At the r²SCAN+rVV10 level, a surface O atom (bonded to Si, and to In of the adsorbate; 0.4 Å below the adsorbate-free surface's top heavy atom) beside the adsorbed product of the step In-O-H* + HfCl4 → In-O-HfCl3* + HCl (earlier: InMe3 binds at O-H and loses Me as CH4, then H2O replaces the grafted group's Me with OH, releasing CH4 (twice)) on hydroxylated α-cristobalite SiO2(101) (single silanols, 4.9 OH/nm²) (coverage 0.61 per nm²) (remark: the product may have lower forms) shows an O–Si bond length of 1.59 Å and a distance from surface O to the bonded In atom of the adsorbate of 1.99 Å.